When WPt2 (Immm) (-2.25% uniaxial strain along [100]) is calculated with BLYP (remark: doubtful), the strain-induced change in total energy is 8.087 meV per atom. When Cu₂STe (R3m) is calculated with LDA, the mean density of states in a window of roughly ±0.2 eV centred on E_F is 0.742 states/eV per atom and the ⟨v_F⟩ is 4.905 10⁵ m/s.